DFT results

formula & symmetry & system & functional & remark & result \\
\hline
added Ir atom in a-SrTiO$_3$ & - & charge: 0, configurational average over supercells & PBEsol on r2SCAN geometries & not checked against measurements; a learned potential made the glass & barrier to migrate 10 Å from its lowest site 1.76 eV \\
amorphous phase of In-Ga-Zn-O with 2:1:2 cation stoichiometry & - & In atom (bonded to 6 O; 3.72 Å from the defect) at interstitial H (charge -1; as a hydroxyl; nearest metals In at 2.7 Å, Zn at 2.7 Å, Zn at 2.7 Å, Ga at 2.9 Å and Zn at 3.0 Å) & r2SCAN & such values missed their lab check, which had only other elements; a learned potential made the glass; metals trap two of the electrons, and in HSE06 such forms are almost never as stable as charge +1; includes a lasting rearrangement of the glass; the sign means little, as η is near 1 & quadrupole coupling C_Q of ¹¹⁵In -276 MHz; field-gradient asymmetry η 0.95 \\
amorphous In2O3 & - & O atom (neighbours In at 2.08 Å (which has 5 O), In at 2.12 Å (3 O), In at 2.15 Å (6 O); 2.79 Å from the defect) at an O vacancy (charge 0; the missing O was bonded to 3 In; nearest metals In at 1.8 Å, In at 2.0 Å, In at 2.6 Å, In at 3.5 Å and In at 3.8 Å), 1 eV broadening, energy scale calibrated to ZnO's measured peak & LAK with a full core hole on r2SCAN geometries & not checked against measurements; a learned potential made the glass; the structure isn't a minimum in HSE06 & peak cross-section of the O K-edge absorption (1st of 2 peaks) 0.79 Mb; peak cross-section of the O K-edge absorption (2nd of 2 peaks) 0.69 Mb \\
amorphous indium zinc oxide with an atomic In:Zn ratio of 1:5 & - & O atom (bonded to 4 Zn; 3.53 Å from the defect) at an O vacancy (charge +2; the missing O was bonded to 4 Zn; nearest metals Zn at 1.9 Å, Zn at 2.0 Å, Zn at 2.1 Å, Zn at 2.9 Å and Zn at 3.3 Å) & LAK on r2SCAN geometries & such values missed their lab check; a learned potential made the glass & quadrupole coupling C_Q of ¹⁷O -2.50 MHz \\
bare germanium (001) wafer surface, 2×1 reconstructed & - & reaction SiHCl3(g) → SiCl3* + H* (dissociative adsorption; SiCl3 goes to the Sn atom and H to the Ge atom) at the two atoms of one dimer (bare Ge and bare Sn), 2.56 nm² slab cell & transition-state theory on rev-vdW-DF2//r2SCAN+rVV10 & r2SCAN+rVV10 missed its lab check on barriers & log10 of the rate of crossing the barrier in s⁻¹ (from the gas at 1 Torr, per free site, 300 °C) -3.2; log10 of the rate of crossing the barrier in s⁻¹ (from the gas at 1 Torr, per free site, 400 °C) -2.5; log10 of the rate of crossing the barrier in s⁻¹ (from the gas at 1 Torr, per free site, 500 °C) -2.0; log10 of the rate constant of crossing the barrier in s⁻¹ (from the adsorbed state, 300 °C) 4.9; log10 of the rate constant of crossing the barrier in s⁻¹ (from the adsorbed state, 400 °C) 5.9; log10 of the rate constant of crossing the barrier in s⁻¹ (from the adsorbed state, 500 °C) 6.7 \\
amorphous In-Ga-Zn oxide (In:Ga:Zn = 1:1:2) & - & O atom (bonded to 1 In, 1 Ga and 2 Zn; 2.75 Å from the defect) at an O vacancy holding two H (charge 0; as two H on metals; the missing O was bonded to 2 In and 2 Zn; nearest metals Zn at 1.8 Å, In at 2.2 Å, In at 2.4 Å, Zn at 2.6 Å and Ga at 3.3 Å) & HSE06 on r2SCAN geometries & such values missed their lab check; a learned potential made the glass & quadrupole coupling C_Q of ¹⁷O 2.02 MHz \\
RhCl2 adsorbed on Rh(100) & - & - & r2SCAN+rVV10//rev-vdW-DF2 & the same calculation in rev-vdW-DF2 missed its lab check & formation energy (against Rh(s), HCl(g) and H2(g)) -2.29 eV \\
As_Ga point defect near the Al$_2$O$_3$/As-terminated GaAs(001) heterointerface & - & 2.5 Å toward the GaAs interior from interface 2, at the lower, As-terminated (001) face of GaAs against Al$_2$O$_3$, 4 As neighbour shell & TASK & one site in one model; one charge is only metastable; the same calculation in HSE06 missed its lab check & transition level above valence band of GaAs (+2/+1) -0.03 eV; transition level above valence band of GaAs (+2/0) -0.10 eV; transition level above valence band of GaAs (+1/0) -0.17 eV \\
Ni at the Σ9 (114)[1-10] symmetric tilt boundary in face-centred cubic Cu & - & solute in place of Cu, solute density per area 3.69 nm⁻² & r2SCAN & a lower structure may exist; the solute's site lies off the boundary plane & shortest Ni-Cu distance 2.42 Å; shortest Ni-Ni distance 2.53 Å; Bader charge of the Ni solute -0.09 e; expansion normal to the boundary, relative to the clean one -0.03 Å \\
the aqueous oxidation of the Si-P bond of SiH2(OH)-PH2 (a cluster model of phosphorus-doped silicon) by H2O2 with HCl & - & 3 further explicit waters, etchant at 1 mol/L, its parts already together, a second alternative to the lowest path found, multistep oxidation & ωB97M-V/C-PCM//B3LYP-D4 & this method missed its lab check; probably too high, as this functional overestimates saddles with a long O-O bond & Gibbs energy barrier at 25 °C (largest rise from the reactants or any minimum reached first) 98.4 kJ/mol \\
reaction MoH2(EtCp)2* → MoH2(cyclo[C(CHCH3)CHCHCHCH])(EtCp)* + H* on Mo(110) precovered with 9.1 NH per nm² & - & simulation cell of 1.75 nm² in the surface plane & rev-vdW-DF2 & the layer has a lower arrangement that the search missed; the layer rearranges into a higher form than its reference, and a lower one may exist & C-H distance in the transition state (breaking bond) 1.54 Å; magnitude of the transition state's imaginary frequency (rigid slab) 881 cm-1; net Bader charge on the adsorbate in the transition state -1.65 e; zero-point correction to the forward barrier -0.14 eV \\
alpha-cristobalite SiO$_2$ (101) surface carrying 4.9 × 10¹⁴ single silanols/cm² & - & band of the bend of OH bonded to Si (3 modes per cell) at the reacting site after the step O-H* + Mo(NMe2)4 → O-Mo(NMe2)3* + HNMe2, lateral cell size 1.6 nm² & rev-vdW-DF2 & not checked against measurements; the product may have lower forms & infrared intensity (per cell, field normal to the surface) 320 km/mol \\
cation-substituted wurtzite AlN with 25 Mg and 25 Hf atoms per 100 cation sites and the dopants filling whole columns normal to the basal plane & - & unstrained Al$_{24}$Mg$_{12}$Hf$_{12}$N$_{48}$ supercell & LDA & - & static permittivity perpendicular to c (at fixed strain) 9.41; static permittivity along c (at fixed strain) 17.18 \\
Al(CH3)3 adsorbed on Al/Sc-terminated Al3Sc(111) precovered with 7.7 Br per nm² & - & 1.16 nm² cell & rev-vdW-DF2 & - & net Bader charge on the adsorbate -0.01 e; work function change on adsorption 0.20 eV; highest harmonic wavenumber of the adsorbate 3001 cm-1 \\
amorphous gallium zinc oxide with an atomic Ga:Zn ratio of 5:1 & - & O atom (bonded to 2 Ga and 1 Zn; 3.89 Å from the defect) at interstitial H (charge -1; as H on metal; nearest metals Ga at 1.6 Å, Ga at 2.1 Å, Ga at 2.5 Å, Ga at 3.0 Å and Ga at 3.7 Å) & HSE06 on r2SCAN geometries & such values missed their lab check; a learned potential made the glass; usually not the lowest form at this charge; includes a lasting rearrangement of the glass & quadrupole coupling C_Q of ¹⁷O 4.92 MHz \\
amorphous In-Ga oxide (In:Ga = 1:2) & - & In atom (bonded to 5 O at 2.06 to 2.19 Å), defect-free, quenched sample 5 & LAK on r2SCAN geometries & such values missed their lab check, which had only other elements; a learned potential made the glass & quadrupole coupling C_Q of ¹¹⁵In -168 MHz \\
germanium & - & hydrogen in an interstitial position paired with a vacancy (H$_{\mathrm{i}}$–V$_{\mathrm{Ge}}$), lowest formation energy configuration for each q & DD-r2SCAN & the spin is unsure & lowest principal value of the elastic dipole (positive if it expands the crystal) (charge -1, Fermi level at the valence band top) -6.7 eV; middle principal value of the elastic dipole (positive if it expands the crystal) (charge -1, Fermi level at the valence band top) -6.7 eV; highest principal value of the elastic dipole (positive if it expands the crystal) (charge -1, Fermi level at the valence band top) 1.1 eV \\
the gas-phase insertion MoHCp(CO)3 + SiCl2 → Mo(SiHCl2)Cp(CO)3 & - & - & PW6B95-D3(BJ)//ωB97X-D3(BJ) & the same calculation in ωB97M-V missed its lab check on activation energies & activation enthalpy at 298 K (from separated reactants, singlet path) 23.9 kJ/mol \\
loss of the CH$_3$N(CH$_2$)CH$_2$CH(CH$_3$)O ligand from adsorbed Cu(CH$_3$N(CH$_2$)CH$_2$CH(CH$_3$)O), leaving Cu* and CH$_3$N(CH$_2$)CH$_2$CH(CH$_3$)O* on Al/Cu-terminated θ-CuAl$_2$(101) & - & - & optB88-vdW//rev-vdW-DF2 & the same calculation in rev-vdW-DF2 missed its lab check; the surface itself rearranges; an earlier saddle may be higher & activation barrier from the adsorbed reactant 0.60 eV \\
Na$_2$Si$_2$O$_5$ in non-crystalline form & - & one He atom, min.-energy site, 1 cell, d(center–nearest atom) = 2.31 Å in pristine glass, min. contact d(He···Na) = 2.35 Å & r2SCAN on r2SCAN+rVV10 geometries & not checked against measurements; a learned potential made the glass & solution energy (from the free gas, negative if bound) 0.07 eV \\
zinc blende SiGe & F-43m & gold substitutional on silicon (AuSi), ordered alloy, total magnetic moment 1 μB for q = 0 and 0 μB for q = -1 & DD-r2SCAN + one-dimensional multiphonon theory with HSE06 coupling & the spin is unsure; from an extrapolated curve; other routes probably dominate; such values missed their lab check badly, and real capture can be far faster & direct multiphonon capture cross-section at 300 K (hole capture at charge -1) 1.8e-20 cm² \\
4H-SiC & P63mc & Si on C's site next to vanadium (V, which isn't a vacancy) on Si's site, 4H polytype, charge +3, on the C site with 4 Si at 1.88 to 1.90 Å, atom: V with 5 C at 2.08 to 2.69 Å and 6 Si at 2.20 to 2.59 Å, part of the defect & HSE06 ΔSCF on r2SCAN geometries & such values missed their lab check, which had only other elements & core-level V 2p binding-energy shift (relative to vanadium (V, which isn't a vacancy) on Si's site at charge +1) -1.02 eV \\
reaction Mo(C6H6)2(g) + 3 SiH2Cl2(g) → MoSi2(s) + 2 C6H6(g) + SiCl2(g) + H2(g) + 4 HCl(g) & - & - & ωB97M-V with measured sublimation enthalpies and rev-vdW-DF2's formation energy of the solid & this method missed its lab check & reaction enthalpy at 298 K 0.78 eV \\
pristine tantalum (110) substrate & - & surface Ta atom (bonded to H and 10 Ta, and to C and Al of the adsorbate; 0.1 Å above the adsorbate-free surface's top heavy atom) beside reacted AlMe2Cl (split into C2H5Al (on Ta), H (on Ta) and Cl (on Ta)), coverage = 0.81/nm2 & r2SCAN+rVV10 & other products may be lower & bond length Ta-H 2.23 Å; shortest bond length Ta-Ta 2.79 Å; longest bond length Ta-Ta 3.40 Å; bond length Ta-C (to the adsorbate) 2.12 Å; bond length Ta-Al (to the adsorbate) 2.70 Å \\